Relaxed structures from a DFT study of an N vacancy near the interface of Si2N2O on Si(001)

They can include metastable forms and reference structures, such as a clean host or a free molecule. Learned potentials proposed many of the starting structures, and made any amorphous part.

A periodic cell (H8N49O25Si161, charge +3), relaxed in r2SCAN:
243
Lattice="11.5491 0 0 0 11.5491 0 -0.0578 0.2343 28.0609" pbc="T T T"
N 11.335 0.219 0.149
O 7.346 7.493 0.107
N 3.497 3.328 0.335
Si 6.539 11.476 0.629
Si 9.479 3.89 0.709
Si 1.388 0.314 0.871
Si 5.096 3.686 0.911
Si 5.903 7.619 0.905
Si 9.709 0.088 0.965
Si 1.33 7.716 0.992
Si 10.451 7.785 1.014
Si 2.072 3.991 1.138
Si 1.901 9.791 2.043
Si 5.808 1.792 2.094
Si 9.61 5.84 2.091
Si 5.957 9.653 2.098
Si 9.528 2.048 2.247
Si 5.591 5.686 2.203
Si 9.755 9.671 2.252
Si 1.679 2.056 2.414
Si 1.914 5.925 2.406
Si 3.899 9.75 3.378
Si 3.813 1.899 3.484
Si 7.643 5.796 3.459
Si 7.622 1.973 3.578
Si 11.456 5.753 3.618
Si 7.784 9.618 3.564
Si 0.092 9.741 3.615
Si 11.363 2.029 3.738
Si 3.833 5.91 3.704
Si 3.835 3.863 4.884
Si 7.667 3.919 4.904
Si 7.683 7.699 4.911
Si 11.532 7.756 4.922
Si 3.866 7.888 4.92
Si 3.835 11.583 4.894
Si 7.699 11.574 4.915
Si 11.516 0.067 5.019
Si 11.474 3.928 5.068
Si 1.931 0.069 6.299
Si 5.762 0.057 6.261
Si 1.931 3.886 6.282
Si 5.747 3.924 6.259
Si 9.536 3.922 6.344
Si 1.925 7.783 6.272
Si 5.773 7.8 6.296
Si 9.602 7.75 6.295
Si 9.58 11.593 6.334
Si 5.765 2 7.62
Si 1.94 5.829 7.617
Si 5.739 5.841 7.636
Si 1.927 1.988 7.663
Si 9.583 1.987 7.676
Si 9.588 5.841 7.686
Si 1.905 9.695 7.658
Si 5.769 9.718 7.666
Si 9.581 9.675 7.684
Si -0.016 2.004 8.998
Si 3.856 2.024 8.999
Si 7.661 2.007 9.021
Si 0.008 5.803 8.979
Si 3.831 5.82 9.012
Si 7.652 5.834 9.025
Si -0.016 9.696 9.016
Si 3.838 9.719 9.018
Si 7.666 9.724 9.053
Si 0.006 7.731 10.315
Si 3.834 7.761 10.329
Si -0.012 0.097 10.359
Si 3.845 0.124 10.365
Si 7.667 0.117 10.409
Si -0.003 3.906 10.391
Si 3.824 3.909 10.412
Si 7.666 3.909 10.41
Si 7.652 7.77 10.356
Si 9.62 7.731 11.639
Si 9.624 0.116 11.726
Si 1.921 0.181 11.712
Si 5.732 7.734 11.711
Si 1.92 7.769 11.68
Si 5.739 0.14 11.776
Si 1.899 3.912 11.8
Si 5.741 3.893 11.789
Si 9.618 3.903 11.757
Si 9.62 9.665 12.939
Si 1.912 9.756 12.928
Si 5.699 9.69 12.99
Si 5.766 5.826 13.111
Si 1.93 5.881 13.096
Si 9.582 5.863 13.058
Si 1.897 2.016 13.244
Si 5.73 2.023 13.249
Si 9.66 1.998 13.168
Si 7.677 9.556 14.223
Si 3.763 9.727 14.338
Si 0.012 9.846 14.26
Si 11.511 5.995 14.387
Si 7.745 1.96 14.532
Si 3.857 5.825 14.491
Si 7.692 5.783 14.48
Si 3.792 2.015 14.698
Si -0.022 2.075 14.678
Si -0.021 8.012 15.634
Si 7.632 11.394 15.597
Si 3.786 7.824 15.696
Si 7.602 7.756 15.742
Si 7.85 3.903 15.919
Si 0.024 4.208 15.864
Si 3.78 11.481 15.904
Si 11.423 11.533 15.891
Si 3.823 4.03 16.061
Si 9.577 8.248 16.893
Si 5.816 10.709 16.906
Si 1.862 7.897 17.061
Si 5.646 8.187 17.065
Si 5.901 3.677 17.214
Si 1.781 11.134 17.248
Si 9.374 11.158 17.153
Si 1.84 4.663 17.345
Si 9.777 4.459 17.357
N 1.873 9.472 17.927
O 9.303 1.052 17.972
N 1.728 6.342 18.012
N 9.145 9.625 18.027
N 6.055 2.206 18.256
H 10.129 3.397 18.325
O 5.324 7.274 18.428
O 1.583 3.501 18.494
Si 9.835 6.648 18.488
N 6.331 4.705 18.597
Si 6.106 0.513 18.74
N 1.823 0.614 18.657
N 8.319 7.194 19.116
Si 1.724 2.183 19.432
Si 5.5 5.963 19.397
Si 8.846 1.499 19.453
Si 6.631 3.277 19.494
Si 8.372 8.891 19.474
N 11.114 7.224 19.602
N 4.817 11.158 19.624
Si 1.172 6.657 19.657
Si 1.841 9.634 19.674
Si 3.213 0.175 19.784
N 7.498 0.506 19.838
N 4.108 5.092 19.936
H 7.949 6.707 19.926
O 6.882 9.402 19.933
N 3.338 1.937 20.014
N 8.233 3.046 19.955
O 0.283 9.836 20.153
N 2.205 8.015 20.296
O 10.104 1.201 20.431
Si 4.089 3.338 20.651
N 1.343 5.381 20.742
Si 10.978 8.56 20.72
Si 5.574 10.02 20.738
O 5.693 3.105 20.825
O 6.258 6.455 20.812
N 0.777 2.541 20.913
N 9.34 8.9 20.908
Si 3.016 5.463 21.172
N 4.79 8.617 21.417
Si 7.548 0.363 21.554
Si 10.829 2.102 21.573
Si 8.419 3.296 21.673
Si 1.312 3.956 21.741
Si 3.153 8.155 21.734
O 10.029 3.53 21.791
N 3.033 3.888 21.846
N 6.104 11.149 21.955
H 7.663 4.461 22.114
Si 5.951 7.456 22.078
O 0.043 8.241 22.207
N 8.756 11.014 22.319
N 3.093 6.597 22.432
Si 8.728 9.331 22.443
O 3.694 11.639 22.415
N 8.035 1.797 22.48
N 7.243 8.446 22.701
O 1.117 11.408 22.844
Si 5.164 0.376 23.104
N 2.729 9.185 23.051
N 10.751 1.442 23.198
Si 2.566 10.852 23.216
N 5.109 2.083 23.307
H 5.992 2.579 23.337
Si 9.129 0.741 23.405
N 0.796 4.288 23.408
N 5.384 6.415 23.466
Si 11.082 8.109 23.737
H 6.98 8.613 23.672
Si 0.775 1.091 23.876
N 2.188 2.135 23.938
Si 3.768 5.984 23.901
O 7.929 6.073 23.883
N 10.523 6.525 23.945
N 9.725 9.148 23.905
Si 3.857 2.639 24.288
Si 11.288 5.103 24.389
N 3.463 4.376 24.465
Si 6.509 5.957 24.623
Si 2.479 8.695 24.622
Si 1.858 3.691 24.652
H 2.678 11.045 24.665
N 5.369 11.403 24.713
Si 9.197 5.961 24.832
N 0.828 8.252 24.891
N 8.499 11.572 24.889
N 9.857 4.365 25.006
H 5.515 10.434 24.959
O 6.516 4.449 25.21
N 3.096 7.067 25.214
Si 9.174 10.039 25.27
O 0.584 0.586 25.415
O 6.403 7.086 25.802
N 4.129 2.084 25.938
N 0.667 5.493 25.864
O 3.29 9.379 25.91
Si 5.417 0.971 26.022
Si 1.358 6.991 25.952
N 6.86 1.949 26.124
O 8.024 9.186 26.067
N 9.813 1.73 26.288
N 1.613 3.212 26.314
O 8.905 6.697 26.252
O 10.358 10.476 26.305
Si 8.263 0.986 26.352
Si 9.755 3.425 26.427
Si 10.983 0.446 26.52
Si 6.863 3.612 26.585
Si 7.675 7.705 26.606
Si 3.478 7.998 26.781
Si 2.939 2.421 27.123
N 8.361 3.866 27.347
Si 0.784 4.376 27.264
O 5.47 11.62 27.391
N 1.958 7.548 27.458
O 5.78 4.232 27.574
H 10.042 8.157 27.647
N 10.772 3.968 27.689
O 2.419 1.002 27.775
O 4.689 7.981 27.782
N 8.147 0.291 27.991

A periodic cell (H8N49O25Si161, charge +3), relaxed in r2SCAN:
243
Lattice="11.5491 0 0 0 11.5491 0 -0.0578 0.2343 28.0609" pbc="T T T"
N 11.307 0.236 0.146
O 7.351 7.458 0.109
N 3.47 3.342 0.341
Si 6.504 11.445 0.583
Si 9.452 3.882 0.68
Si 1.362 0.335 0.874
Si 5.077 3.685 0.892
Si 5.889 7.622 0.865
Si 1.356 7.776 0.902
Si 9.681 0.091 0.959
Si 10.463 7.799 0.987
Si 2.046 4.026 1.127
Si 1.883 9.812 2.05
Si 5.775 1.779 2.074
Si 9.605 5.85 2.066
Si 5.946 9.643 2.091
Si 9.501 2.055 2.243
Si 5.582 5.693 2.18
Si 9.747 9.669 2.247
Si 1.657 2.087 2.412
Si 1.912 5.982 2.362
Si 7.637 5.804 3.441
Si 3.889 9.761 3.375
Si 3.792 1.906 3.481
Si 7.592 1.971 3.567
Si 11.458 5.775 3.589
Si 7.773 9.627 3.559
Si 0.079 9.755 3.619
Si 11.341 2.04 3.736
Si 3.822 5.918 3.681
Si 3.83 0.042 4.899
Si 3.828 3.876 4.882
Si 7.654 3.926 4.897
Si 7.679 7.702 4.909
Si 11.525 7.763 4.922
Si 3.864 7.89 4.917
Si 7.691 11.579 4.92
Si 11.507 0.08 5.026
Si 11.47 3.951 5.056
Si 1.925 0.077 6.305
Si 5.756 0.068 6.272
Si 9.572 0.055 6.345
Si 1.923 3.894 6.281
Si 5.742 3.935 6.265
Si 9.53 3.932 6.34
Si 1.922 7.786 6.272
Si 5.77 7.805 6.301
Si 9.598 7.756 6.3
Si 5.768 2.012 7.636
Si 1.942 5.834 7.624
Si 1.928 1.997 7.669
Si 9.586 1.999 7.686
Si 5.746 5.849 7.655
Si 9.588 5.846 7.699
Si 1.906 9.699 7.663
Si 5.771 9.724 7.676
Si 9.582 9.68 7.695
Si -0.011 2.01 9.012
Si 3.855 2.03 9.014
Si 7.667 2.016 9.043
Si 0.015 5.808 8.994
Si 3.831 5.826 9.029
Si -0.012 9.701 9.029
Si 3.837 9.724 9.029
Si 7.66 5.844 9.056
Si 7.667 9.73 9.07
Si 0.022 7.736 10.334
Si 3.839 7.768 10.348
Si 0.001 0.101 10.377
Si 3.85 0.128 10.381
Si 7.68 0.12 10.433
Si 0.012 3.909 10.412
Si 3.831 3.913 10.433
Si 7.683 3.913 10.445
Si 7.667 7.785 10.392
Si 1.931 0.178 11.741
Si 5.731 7.741 11.739
Si 1.932 7.781 11.717
Si 9.646 7.753 11.673
Si 5.741 0.136 11.794
Si 9.642 0.117 11.754
Si 1.911 3.912 11.835
Si 5.747 3.891 11.818
Si 9.645 3.905 11.794
Si 5.706 9.696 13.026
Si 9.687 9.682 12.996
Si 1.931 9.766 12.984
Si 5.765 5.827 13.139
Si 1.945 5.887 13.129
Si 9.607 5.877 13.084
Si 9.694 1.99 13.207
Si 1.913 2.007 13.281
Si 5.74 2.013 13.276
Si 7.706 9.549 14.215
Si -0.019 6.025 14.425
Si 3.775 9.734 14.407
Si 0.069 9.877 14.374
Si 7.763 1.949 14.546
Si 3.863 5.821 14.541
Si 7.703 5.778 14.489
Si 0.009 2.043 14.741
Si 3.807 1.998 14.741
Si 7.723 11.376 15.594
Si 7.641 7.757 15.738
Si 0.044 8.024 15.724
Si 3.804 7.821 15.758
Si 7.832 3.893 15.926
Si 0.013 4.202 15.854
Si 3.84 11.484 16.002
Si 3.813 4.01 16.106
Si 0.001 11.536 16.085
Si 9.601 8.229 16.919
Si 5.91 10.702 16.892
Si 5.699 8.201 17.065
Si 1.913 7.869 17.178
Si 9.417 11.123 17.2
Si 5.896 3.675 17.251
Si 9.757 4.412 17.337
Si 1.794 4.612 17.357
Si 1.954 11.107 17.512
O 9.267 1.017 18.01
N 1.713 6.276 18.07
N 1.995 9.435 18.132
N 9.138 9.587 18.068
N 6.109 2.203 18.297
H 10.109 3.344 18.295
O 1.447 3.396 18.455
Si 9.797 6.572 18.462
O 5.375 7.322 18.45
N 6.29 4.709 18.644
Si 6.187 0.492 18.72
N 2.015 0.497 19.056
N 8.286 7.137 19.084
Si 5.548 6.038 19.442
Si 8.862 1.47 19.501
Si 1.774 2.214 19.51
Si 6.675 3.292 19.524
Si 8.334 8.827 19.478
N 4.856 11.167 19.602
Si 1.118 6.543 19.708
N 11.037 7.052 19.651
N 3.489 2.268 19.844
Si 1.676 9.466 19.846
N 7.502 0.489 19.892
H 7.966 6.661 19.924
O 6.848 9.38 19.9
Si 3.55 0.584 19.998
N 8.267 3.03 19.988
N 4.121 5.275 20.047
O 0.068 9.667 20.052
O 10.162 1.174 20.426
N 2.122 7.873 20.401
Si 4.169 3.594 20.645
Si 10.847 8.394 20.736
Si 5.553 9.953 20.72
N 1.329 5.3 20.805
O 6.35 6.48 20.847
O 5.745 3.223 20.884
N 0.869 2.47 21.002
N 9.226 8.754 20.961
Si 2.973 5.538 21.285
N 4.75 8.549 21.403
Si 7.494 0.331 21.6
Si 10.87 2.049 21.599
Si 8.465 3.267 21.709
O 3.463 0.198 21.759
O 10.082 3.477 21.798
Si 1.368 3.906 21.823
Si 3.113 8.113 21.844
N 3.091 3.928 21.885
Si 2.206 10.618 21.937
N 6.003 11.114 21.958
Si 5.936 7.427 22.126
H 7.746 4.444 22.166
O 0.006 8.223 22.193
N 8.701 10.958 22.329
N 8.043 1.76 22.485
Si 8.684 9.278 22.494
N 3.011 6.603 22.598
H 5.677 2.598 22.774
N 7.149 8.5 22.758
O 1.083 11.397 22.751
Si 4.971 0.331 23.013
N 2.714 9.364 22.951
N 10.753 1.372 23.204
N 5.033 1.996 23.264
Si 9.124 0.692 23.408
N 0.802 4.247 23.453
N 5.371 6.361 23.463
H 6.726 8.911 23.592
Si 11.113 8.08 23.75
Si 0.809 1.026 23.858
N 2.19 2.073 23.931
O 7.939 6.07 23.863
N 10.539 6.507 23.935
N 9.738 9.118 23.918
Si 3.769 5.957 24.032
Si 3.846 2.605 24.292
N 3.467 4.291 24.448
Si 11.319 5.11 24.432
Si 6.52 5.939 24.611
Si 2.227 9.407 24.606
N 5.008 11.377 24.63
Si 1.864 3.631 24.667
Si 9.207 5.945 24.815
N 0.934 8.237 24.799
H 4.81 10.429 24.938
H 1.832 10.744 24.923
N 8.467 11.52 24.885
N 9.869 4.352 24.996
O 6.527 4.426 25.185
Si 9.179 10.004 25.284
O 0.553 0.662 25.421
N 3.221 6.755 25.455
O 3.479 9.279 25.699
O 6.415 7.058 25.796
N 0.647 5.563 25.891
Si 1.517 7.001 25.876
Si 5.345 0.926 25.97
N 4.106 2.083 25.951
N 6.809 1.889 26.066
O 8.049 9.159 26.103
O 8.911 6.665 26.244
Si 8.225 0.953 26.33
N 9.766 1.711 26.265
N 1.588 3.223 26.326
O 10.38 10.476 26.284
Si 9.736 3.408 26.407
Si 10.955 0.461 26.515
Si 6.834 3.562 26.545
Si 7.683 7.672 26.607
Si 3.555 7.949 26.656
Si 2.917 2.438 27.13
Si 0.758 4.42 27.246
N 8.33 3.819 27.324
O 5.464 11.543 27.315
N 1.98 7.717 27.386
O 5.754 4.174 27.543
H 10.005 8.182 27.637
N 10.751 3.956 27.671
O 4.713 8.045 27.741
O 2.402 1.014 27.782
N 8.119 0.279 27.979

A periodic cell (H8N49O25Si161, charge +1), relaxed in r2SCAN:
243
Lattice="11.5491 0 0 0 11.5491 0 -0.0578 0.2343 28.0609" pbc="T T T"
O 7.346 7.461 0.11
N 11.324 0.228 0.151
N 3.493 3.332 0.353
Si 9.471 3.891 0.707
Si 6.525 11.468 0.652
Si 1.381 0.322 0.882
Si 5.098 3.691 0.913
Si 5.886 7.619 0.881
Si 1.347 7.751 0.92
Si 9.697 0.089 0.978
Si 10.464 7.793 0.994
Si 2.066 4.013 1.145
Si 1.892 9.798 2.034
Si 5.804 1.796 2.09
Si 9.61 5.852 2.073
Si 5.957 9.64 2.097
Si 9.52 2.05 2.245
Si 5.581 5.695 2.188
Si 9.752 9.667 2.247
Si 1.665 2.071 2.408
Si 1.914 5.968 2.373
Si 7.639 5.803 3.448
Si 3.893 9.751 3.376
Si 3.803 1.908 3.48
Si 7.615 1.977 3.581
Si 11.462 5.763 3.598
Si 7.782 9.615 3.568
Si 0.088 9.742 3.613
Si 11.354 2.035 3.739
Si 3.822 5.918 3.693
Si 3.831 3.871 4.87
Si 7.666 3.925 4.893
Si 7.68 7.698 4.91
Si 11.529 7.758 4.914
Si 3.866 7.889 4.914
Si 3.827 11.588 4.884
Si 7.696 11.576 4.91
Si 11.508 0.069 5.011
Si 11.471 3.938 5.05
Si 1.924 0.068 6.294
Si 5.756 0.057 6.258
Si 1.926 3.889 6.271
Si 5.742 3.932 6.251
Si 9.537 3.929 6.337
Si 9.601 7.746 6.297
Si 1.922 7.781 6.27
Si 5.768 7.799 6.3
Si 9.576 11.592 6.335
Si 5.764 2.006 7.613
Si 1.941 5.823 7.611
Si 5.738 5.838 7.64
Si 1.923 1.993 7.653
Si 9.581 1.991 7.67
Si 9.586 5.836 7.69
Si 1.9 9.695 7.655
Si 5.764 9.721 7.667
Si 9.577 9.673 7.686
Si -0.017 2 8.999
Si 3.85 2.023 8.996
Si 7.66 2.006 9.021
Si 0.013 5.8 8.982
Si 3.824 5.817 9.016
Si 7.653 5.834 9.034
Si -0.017 9.69 9.022
Si 3.831 9.714 9.022
Si 7.661 9.72 9.06
Si 0.01 7.722 10.324
Si 3.829 7.754 10.336
Si -0.012 0.094 10.366
Si 3.843 0.127 10.369
Si 7.667 0.118 10.415
Si 0.002 3.9 10.4
Si 3.824 3.905 10.42
Si 7.67 3.904 10.421
Si 7.651 7.766 10.368
Si 9.624 7.73 11.646
Si 9.624 0.109 11.735
Si 1.919 0.169 11.726
Si 5.724 7.728 11.716
Si 1.922 7.763 11.7
Si 5.733 0.131 11.779
Si 1.901 3.903 11.819
Si 5.74 3.885 11.798
Si 9.624 3.898 11.772
Si 5.699 9.681 12.994
Si 9.639 9.658 12.957
Si 1.912 9.75 12.961
Si 5.759 5.818 13.125
Si 1.931 5.876 13.121
Si 9.591 5.863 13.074
Si 9.671 1.986 13.187
Si 1.899 2.002 13.266
Si 5.733 2.015 13.263
Si 7.676 9.541 14.203
Si 0.014 9.838 14.297
Si 11.512 6 14.409
Si 3.776 9.71 14.352
Si 7.749 1.947 14.536
Si 3.86 5.81 14.514
Si 7.691 5.774 14.481
Si 3.799 1.997 14.713
Si -0.016 2.053 14.703
Si 7.677 11.369 15.586
Si 3.796 7.813 15.729
Si 7.615 7.751 15.735
Si 0.006 8.012 15.687
Si 7.841 3.891 15.925
Si 0.021 4.198 15.873
Si 3.81 11.459 15.926
Si 11.447 11.511 15.963
Si 3.824 4.014 16.09
Si 9.573 8.228 16.905
Si 5.867 10.69 16.886
Si 1.887 7.869 17.101
Si 5.671 8.175 17.067
Si 5.906 3.674 17.233
Si 9.369 11.127 17.174
Si 1.828 4.642 17.342
Si 1.837 11.114 17.277
Si 9.763 4.422 17.351
O 9.238 1.003 18.023
N 1.942 9.467 18.033
N 1.725 6.312 18.055
N 9.13 9.595 18.063
N 6.068 2.195 18.284
H 10.094 3.357 18.324
O 5.334 7.273 18.445
O 1.539 3.484 18.503
Si 9.801 6.603 18.468
N 6.31 4.692 18.639
Si 6.16 0.491 18.712
N 1.916 0.609 18.702
N 8.295 7.157 19.116
Si 5.513 5.981 19.432
Si 8.821 1.442 19.514
Si 1.72 2.205 19.464
Si 6.642 3.265 19.522
Si 8.334 8.852 19.479
N 11.068 7.151 19.622
N 4.839 11.161 19.569
Si 3.368 0.388 19.67
Si 1.132 6.591 19.686
Si 1.684 9.47 19.717
N 7.451 0.482 19.912
H 7.949 6.673 19.939
O 6.838 9.374 19.924
N 3.381 2.05 20.008
N 8.238 3.007 19.996
N 4.112 5.151 20.026
O 0.161 9.768 20.148
O 10.108 1.133 20.45
N 2.139 7.957 20.376
Si 4.123 3.435 20.694
Si 10.885 8.466 20.744
Si 5.528 9.965 20.72
O 2.619 10.665 20.685
N 1.32 5.344 20.788
O 6.294 6.463 20.836
N 0.786 2.498 20.94
O 5.713 3.135 20.87
N 9.262 8.832 20.946
Si 2.982 5.482 21.257
N 4.732 8.562 21.413
Si 7.404 0.344 21.631
Si 10.837 2.022 21.594
Si 8.42 3.253 21.715
O 10.036 3.442 21.834
Si 1.307 3.92 21.787
Si 3.096 8.122 21.848
N 3.024 3.886 21.874
N 5.917 11.12 21.97
H 7.706 4.444 22.147
Si 5.918 7.428 22.112
O 0.005 8.201 22.202
Si 2.744 10.894 22.434
N 8.621 10.97 22.353
N 7.989 1.767 22.524
N 3.03 6.582 22.544
Si 8.674 9.292 22.484
N 7.162 8.469 22.736
O 1.321 11.544 22.767
N 2.675 9.3 23.01
Si 4.858 0.196 23.148
H 5.875 2.315 23.146
N 10.762 1.304 23.182
N 4.944 1.918 23.242
Si 9.095 0.686 23.42
N 0.785 4.251 23.432
N 5.372 6.378 23.464
H 6.777 8.82 23.615
Si 11.092 8.072 23.752
Si 0.827 1.081 23.882
O 7.931 6.06 23.865
N 10.517 6.5 23.942
N 9.733 9.134 23.905
N 2.184 2.135 23.971
Si 3.771 5.974 24.01
Si 3.839 2.608 24.305
N 3.483 4.317 24.44
Si 11.297 5.095 24.417
Si 6.513 5.946 24.616
Si 1.868 3.698 24.69
Si 2.191 9.352 24.662
Si 9.192 5.933 24.825
N 0.886 8.208 24.836
N 5.215 11.321 24.77
H 1.78 10.7 24.918
N 8.481 11.534 24.911
N 9.857 4.342 25.002
H 5.074 10.381 25.12
O 6.528 4.437 25.201
Si 9.189 10.015 25.288
O 0.563 0.677 25.43
N 3.21 6.791 25.417
N 0.685 5.504 25.849
O 6.418 7.079 25.788
O 3.417 9.3 25.785
Si 1.51 6.968 25.878
Si 5.381 0.939 26.037
N 4.126 2.084 25.96
N 6.834 1.917 26.098
O 8.066 9.157 26.101
O 8.902 6.657 26.25
N 9.782 1.719 26.282
N 1.617 3.222 26.343
O 10.404 10.475 26.273
Si 8.239 0.964 26.363
Si 9.743 3.413 26.429
Si 10.969 0.464 26.53
Si 6.848 3.585 26.574
Si 7.684 7.677 26.615
Si 3.534 7.934 26.681
Si 2.938 2.429 27.148
N 8.345 3.84 27.344
Si 0.78 4.403 27.265
N 1.969 7.642 27.401
O 5.453 11.607 27.412
O 5.766 4.211 27.558
H 10.014 8.173 27.639
N 10.763 3.975 27.676
O 4.706 8.016 27.747
O 2.415 1 27.779
N 8.133 0.283 27.995

A periodic cell (H8N49O25Si161, net moment 1 μB), relaxed in r2SCAN:
243
Lattice="11.5491 0 0 0 11.5491 0 -0.0578 0.2343 28.0609" pbc="T T T"
O 7.329 7.484 0.074
N 11.352 0.216 0.167
N 3.531 3.314 0.368
Si 9.53 3.915 0.741
Si 6.579 11.518 0.736
Si 5.859 7.669 0.818
Si 1.402 0.325 0.897
Si 5.119 3.701 0.946
Si 1.358 7.772 0.894
Si 9.725 0.098 0.977
Si 10.475 7.81 0.988
Si 2.101 4.01 1.138
Si 1.906 9.802 2.04
Si 9.629 5.879 2.085
Si 5.969 9.651 2.103
Si 5.852 1.836 2.157
Si 5.566 5.744 2.163
Si 9.763 9.678 2.25
Si 9.545 2.061 2.257
Si 1.92 5.98 2.348
Si 1.689 2.082 2.415
Si 7.633 5.835 3.429
Si 3.902 9.761 3.38
Si 3.819 1.924 3.497
Si 7.657 2.01 3.622
Si 11.478 5.784 3.597
Si 7.792 9.622 3.572
Si 0.097 9.748 3.615
Si 11.375 2.045 3.745
Si 3.818 5.942 3.682
Si 3.824 0.049 4.887
Si 3.83 3.896 4.867
Si 7.672 3.968 4.901
Si 7.681 7.711 4.913
Si 11.533 7.771 4.919
Si 3.86 7.903 4.915
Si 7.699 11.586 4.915
Si 11.511 0.077 5.011
Si 11.475 3.956 5.046
Si 5.738 3.952 6.248
Si 1.92 0.077 6.296
Si 5.752 0.067 6.253
Si 1.923 3.909 6.27
Si 9.54 3.957 6.338
Si 1.919 7.795 6.276
Si 5.763 7.81 6.297
Si 9.601 7.756 6.298
Si 9.577 11.6 6.335
Si 1.909 2.007 7.645
Si 5.746 2.018 7.6
Si 1.927 5.838 7.615
Si 5.724 5.854 7.639
Si 9.568 2.007 7.657
Si 9.58 5.854 7.697
Si 1.886 9.708 7.658
Si 5.749 9.732 7.659
Si 9.567 9.683 7.686
Si 3.832 2.033 8.986
Si 7.64 2.013 9.001
Si 11.514 2.013 8.989
Si 0 5.815 8.99
Si 3.809 5.83 9.015
Si 7.636 5.846 9.03
Si 3.816 9.725 9.018
Si 7.641 9.73 9.048
Si 11.516 9.701 9.024
Si -0.015 7.736 10.331
Si 3.803 7.768 10.332
Si 3.815 0.139 10.36
Si 7.637 0.129 10.398
Si 11.51 0.108 10.36
Si 3.797 3.912 10.411
Si 7.637 3.905 10.4
Si 11.523 3.907 10.396
Si 7.621 7.781 10.359
Si 9.586 7.751 11.638
Si 9.587 0.119 11.718
Si 1.891 0.178 11.719
Si 9.581 3.895 11.75
Si 5.694 7.738 11.709
Si 1.897 7.775 11.701
Si 5.703 0.141 11.764
Si 1.873 3.905 11.81
Si 5.713 3.885 11.783
Si 9.523 5.864 13.032
Si 5.658 9.694 12.981
Si 9.598 9.682 12.955
Si 1.875 9.762 12.959
Si 5.718 5.819 13.104
Si 1.897 5.878 13.109
Si 9.621 1.989 13.173
Si 1.864 2.007 13.261
Si 5.693 2.018 13.252
Si 7.628 9.57 14.196
Si 11.44 5.992 14.341
Si 3.74 9.716 14.345
Si -0.027 9.857 14.295
Si 7.7 1.955 14.531
Si 3.83 5.792 14.503
Si 7.639 5.789 14.466
Si 3.765 1.991 14.71
Si 11.48 2.043 14.68
Si 11.455 7.985 15.619
Si 7.618 11.385 15.598
Si 3.745 7.799 15.693
Si 7.546 7.774 15.713
Si 11.49 4.199 15.801
Si 7.775 3.905 15.909
Si 3.768 11.458 15.93
Si 11.421 11.524 15.977
Si 3.783 3.997 16.094
Si 9.497 8.245 16.887
Si 5.812 10.722 16.922
Si 1.787 7.814 16.994
Si 5.605 8.213 17.046
Si 9.323 11.14 17.167
Si 5.87 3.681 17.264
Si 9.698 4.437 17.303
Si 1.737 4.62 17.265
Si 1.815 11.103 17.299
N 1.808 9.385 17.866
O 9.192 1.024 18.001
N 1.635 6.269 17.972
N 9.058 9.61 18.052
N 6.094 2.217 18.31
H 10.026 3.37 18.27
O 1.354 3.465 18.396
Si 9.724 6.608 18.433
O 5.299 7.315 18.421
N 1.91 0.576 18.736
N 6.28 4.723 18.654
Si 6.105 0.513 18.772
N 8.223 7.172 19.098
Si 1.71 2.232 19.37
Si 5.474 6.037 19.421
Si 8.808 1.459 19.503
Si 8.26 8.87 19.485
Si 6.641 3.304 19.552
Si 1.08 6.531 19.626
N 11.01 7.094 19.567
Si 1.718 9.395 19.58
N 4.79 11.229 19.675
Si 3.323 0.499 19.834
N 3.402 2.23 19.765
N 7.447 0.495 19.925
H 7.901 6.691 19.933
N 8.242 3.026 20.018
N 4.059 5.24 19.987
O 6.776 9.406 19.986
O 0.183 9.684 20.1
N 2.125 7.849 20.282
O 10.127 1.14 20.393
Si 4.095 3.536 20.6
Si 10.861 8.418 20.684
N 1.284 5.317 20.767
O 6.219 6.547 20.83
Si 5.472 10.044 20.817
N 0.843 2.481 20.903
O 5.677 3.208 20.875
N 9.24 8.814 20.915
Si 2.939 5.556 21.243
O 2.638 11.577 21.217
Si 10.913 1.969 21.548
N 4.644 8.66 21.515
Si 7.459 0.337 21.641
Si 8.496 3.234 21.731
O 10.114 3.386 21.846
Si 1.332 3.903 21.77
N 3.047 3.937 21.85
Si 2.962 8.208 21.809
Si 5.848 7.488 22.126
O 11.483 8.059 22.136
N 5.973 11.159 22.062
H 7.79 4.42 22.197
N 8.674 10.94 22.336
N 8.096 1.741 22.525
N 2.988 6.65 22.546
Si 8.678 9.263 22.468
N 7.149 8.472 22.745
Si 2.354 11.097 22.711
N 2.279 9.381 22.857
N 10.91 1.161 23.09
H 5.988 2.489 23.163
Si 9.212 0.639 23.385
N 5.179 1.943 23.412
N 0.812 4.234 23.437
Si 5.232 0.224 23.458
N 5.351 6.4 23.461
O 3.698 11.35 23.564
Si 11.071 7.974 23.697
H 6.817 8.786 23.659
Si 0.978 0.968 23.871
N 2.266 2.138 23.946
O 7.922 6.043 23.851
N 10.49 6.417 23.917
N 9.757 9.09 23.881
Si 3.753 5.985 23.989
Si 3.922 2.599 24.315
N 3.53 4.315 24.426
Si 11.303 5.047 24.43
Si 6.505 5.988 24.609
Si 2.061 9.3 24.57
Si 1.923 3.668 24.655
Si 9.177 5.878 24.818
N 0.856 8.08 24.784
H 1.453 10.546 24.946
N 8.63 11.55 24.903
N 9.858 4.295 25.025
N 5.77 11.321 25.019
O 6.551 4.507 25.269
Si 9.284 10.008 25.271
H 5.367 10.441 25.326
N 3.208 6.757 25.435
O 0.618 0.76 25.456
O 3.37 9.297 25.61
O 6.436 7.173 25.734
N 0.656 5.489 25.879
Si 1.506 6.93 25.878
N 4.17 2.055 25.976
O 8.163 9.175 26.116
Si 5.501 1.011 26.16
N 6.929 1.989 26.171
O 8.892 6.635 26.233
N 9.829 1.721 26.342
N 1.681 3.229 26.328
O 10.512 10.46 26.253
Si 8.295 0.964 26.358
Si 11.027 0.468 26.533
Si 9.781 3.409 26.477
Si 6.915 3.651 26.626
Si 7.714 7.704 26.587
Si 3.515 7.994 26.603
Si 2.977 2.416 27.148
Si 0.823 4.383 27.258
N 8.404 3.898 27.397
N 1.963 7.702 27.366
O 5.814 4.234 27.613
H 10.009 8.168 27.637
O 5.418 11.775 27.588
N 10.82 3.952 27.718
O 4.695 8.135 27.673
O 2.427 1.003 27.793
N 8.162 0.276 28.003
